1. Li2PuSe3 [C2/m]: r2SCAN meta-GGA electron effective mass 14.00 m_0
2. struvite-type TlMgPO4·6H2O: r2SCAN+rVV10 electron effective mass 1.10 m_0